Computed values

## In2GaAlO6 in R3, +2% uniaxial strain along [0001], other dimensions held
SevenNet-l3i5 (machine-learned potential) results
elastic strain energy: 3.089 meV atom⁻¹
uniaxial tensile stress (negative in compression): 4.442 GPa

## HfTi3Si8 in Imm2
LDA (VWN) results
density of states N(E) averaged over approximately E_F ± 0.4 eV: 0.293 states/eV per atom

## FeCo in Imma
PBEsol results
theoretical band gap: 0.00 eV
measured: FeCo (phase not stated): band gap = 0 eV (metallic, no gap)

## PdTa2S5Se, 2D sheet, +3% uniaxial strain along a shortest lattice vector, other dimensions held
PBEsol results
remark: doubtful
vacuum work function: 5.52 eV

## AuZn2 in I4/mmm, +2.25% uniaxial strain along [110]
vdW-DF-cx results
remark: without LO-TO splitting
ω_max(Γ): 227 cm^-1

## MnPtAgSn in F-43m, on the lattice of MnPtAgGe
LDA results
magnetic moment per atom: 0.92 μB per atom

## MoZrN2 in P-6m2
LDA results
second-order elastic constant C13: 241.9 GPa
second-order elastic constant C33: 459.3 GPa
second-order elastic constant C44: 153.9 GPa
Poisson's ratio (Voigt–Reuss–Hill average): 0.308
isotropic aggregate V_P: 7.733 km/s
speed of sound (shear waves, polycrystal): 4.075 km/s

## In5AlSb6 in Cm, +0.75% uniaxial strain along [010]
PBE results
elastic strain energy: 0.206 meV atom⁻¹
uniaxial tensile stress (negative in compression): 0.278 GPa

## AgHV2O6 in R3
vdW-DF-C09 results
atomic volume: 10.5 A^3/atom

## ZnGeN2 in P3m1
B3LYP results
theoretical band gap: 0.74 eV
measured: ZnGeN2 (Pna21): band gap = 3.2 eV

## HfNbGe2O8 in P-4m2, at 1.5 GPa
PBE results
density of states N(E) averaged over approximately E_F ± 0.4 eV: 0.177 states/eV per atom

## PbSiGe2 in R3m, -1% uniaxial strain along [1-100]
PBEsol results
cell length a: 4.135 Å
lattice parameter c: 20.85 Å
calculated density: 6.100 g/cc
⟨d_NN⟩: 2.475 Å
minimum first-shell coordination distance d_min of Ge: 2.383 Å
maximum distance from Ge to its first-shell neighbors: 2.735 Å

## Mg2Cd2CaZnO6 in Cm
PBEsol results
lowest Γ-point phonon frequency excluding acoustic modes (imaginary reported as negative): 63.26 cm^-1

## WMoO6 in Amm2
HSE06@PBE results
theoretical band gap: 2.89 eV

## Cu2InScO4 in P-3m1
r2SCAN results
remark: doubtful
harmonic mean of the directional hole effective masses: 3.210 m0

## TiZrO4 in Cmmm
r2SCAN results
lowest Γ-point phonon frequency excluding acoustic modes (imaginary reported as negative): -165.3 cm^-1

## SnPBr in P3m1
LDA results
remark: doubtful: the cell is unstable against strain in DFT
second-order elastic constant C11: 83.75 GPa
second-order elastic constant C12: 46.06 GPa
second-order elastic constant C13: 20.52 GPa
second-order elastic constant C33: 34.55 GPa
second-order elastic constant C44: -6.14 GPa

## zinc-blende AlP in F-43m, -1.5% uniaxial strain along [110]
GW (G0W0@PBE) results
theoretical band gap: 2.21 eV
measured: unstrained AlP (F-43m): band gap = 2.45 eV (300 K, indirect)

## InSbSe3 in R3m, -1.5% biaxial strain in the (0001) plane
r2SCAN+D3(BJ) results
atomic volume: 25.8 A^3/atom

## TaTi3Si4 in Pmmm
PET-MAD-S 1.6 (machine-learned potential) results
remark: without LO-TO splitting
ω_max(Γ): 409 cm^-1

## W2C in Pbcn, -2.4% biaxial strain in the (001) plane
r2SCAN results
density of states N(E) averaged over approximately E_F ± 0.4 eV: 0.429 states/eV per atom
elastic strain energy: 29.82 meV atom⁻¹
mean in-plane stress σ_∥ (positive = tensile): -16.57 GPa

## Zr4Se3S5 in Cm
PBE+D3(BJ) results
atomic volume: 22.9 A^3/atom

## CdSnO3 in R32
PBE results
cell length a: 5.629 Å
lattice parameter c: 14.57 Å
calculated density: 6.954 g/cc
⟨d_NN⟩: 2.129 Å
minimum first-shell coordination distance d_min of Cd: 2.214 Å
maximum distance from Cd to its first-shell neighbors: 2.214 Å
measured: CdSnO3 (perovskite type, Pnma): density = 7.615 g/cm³ (X-ray cell volume)

## InGa2Sb3Te9, 2D sheet
revTPSS results
remark: doubtful
vacuum work function: 4.95 eV